First-principles data

Compound  System  Functional  Mo 4d share of the extra electron's orbital in the rearranged anion [%]  O 2p share of the extra electron's orbital in the rearranged anion [%]  N 2p share of the extra electron's orbital in the rearranged anion [%]  Root-mean-square radius of the extra electron's orbital in the rearranged anion [Å]
gaseous MoO2(Me-amd)2  name: bis(N,N'-dimethylacetamidinato)dioxomolybdenum  ωB97M-V//ωB97X-D3(BJ)  61  20  11  1.7